* (0001) face of beta-Si$_3$N$_4$ carrying 6.0 NH$_2$ sites and 6.0 NH sites per nm², band of the rock of NH2 bonded to Si (the lower in wavenumber of 2 such; one mode per cell) at the reacting site after the step N-MoF5* + NH3 → N-MoF4(NH2)* + HF (earlier: MoF6 binds at N-H and loses F as HF; one surface proton had also moved), supercell cross-section 1.5 nm²: DFT (PBEsol) (remark: not checked against measurements; the product may have lower forms; less sure, as it couples to atoms that were held) infrared intensity (per cell, field normal to the surface) 0.0 km/mol
* SiN(CH$_3$)$_2$(a) → N(CH$_3$)$_2$(a) + Si(a) on the Mo(111) facet: harmonic transition-state theory on rev-vdW-DF2 (remark: this method missed its lab check on barriers) log10 of the forward rate constant in s⁻¹ (200 °C) 9.9, log10 of the forward rate constant in s⁻¹ (300 °C) 10.6, log10 of the forward rate constant in s⁻¹ (400 °C) 11.0, log10 of the backward rate constant in s⁻¹ (300 °C, per site at unit coverages) 6.5
* Mg-substituted wurtzite ZnO (33.3% cation-site substitution), (0001) film, equibiaxial strain -2%, one SQS realization, cell contents Zn$_{32}$Mg$_{16}$O$_{48}$: r2SCAN+rVV10 (remark: this method missed its lab check) optical permittivity perpendicular to c 3.64, optical permittivity along c 3.75
* HNEtMe adsorbed on bare Si(100), with buckled dimers (p(2×2)), molecularly adsorbed at 0.85 per nm²: r2SCAN+rVV10 deformation energy of the surface 0.26 eV, deformation energy of the adsorbate 0.13 eV, interaction energy of the deformed adsorbate and surface -2.45 eV, nonlocal dispersion term of the adsorption energy -0.32 eV
* gas-phase reaction Al(CH3CH(CH2)CH3)2(MeCp) → Al(CH3CH(CH2)CH3)2 + MeCp: a collision-limit estimate on r2SCAN-D4//PBE0-D3(BJ) with Lindemann falloff (remark: not checked against measurements) log10 of an upper bound on the rate constant in s⁻¹ (300 °C, in 100 Pa of N2) -8.1
* ZnInGaO$_4$ (space group #160), antimony substitutional on zinc ($\mathrm{Sb_{Zn}}$): r2SCAN meta-GGA distance from the Sb atom to its nearest neighbour, O (charge +3) 1.90 Å, displacement of the Sb atom from the lattice site (charge +3) 0.11 Å, distance from the Sb atom to its nearest neighbour, O (charge +2) 1.99 Å, displacement of the Sb atom from the lattice site (charge +2) 0.06 Å, distance from the Sb atom to its nearest neighbour, O (charge +1) 2.10 Å, displacement of the Sb atom from the lattice site (charge +1) 0.06 Å
* antiparallel HfS$_2$/ZrS$_2$ heterobilayer with AbC BaC stacking (HfS$_2$ on top), atomic planes listed from the bottom, A/B/C for anions, layers strained to share one in-plane unit cell: r2SCAN+rVV10 (remark: not checked against measurements) valence band maximum relative to the vacuum above (at Γ) -6.752 eV, share of the valence band maximum on layer 1 from the bottom 51 %, share of the valence band maximum on layer 2 from the bottom 49 %, conduction band minimum relative to the vacuum above (at M) -5.340 eV, share of the conduction band minimum on layer 1 from the bottom 99 %, share of the conduction band minimum on layer 2 from the bottom 1 %
* amorphous indium gallium zinc oxide (In:Ga:Zn = 1:1:4 in atomic ratio) with interstitial hydrogen: HSE06 hybrid DFT (remark: a learned potential made the glass; not checked against measurements; the RPA puts such levels lower in energy; some of its traps are shallow in r2SCAN, and may ionise in a larger cell) standard deviation over samples of the transition level (+1/-1, between each charge's most stable site) 0.28 eV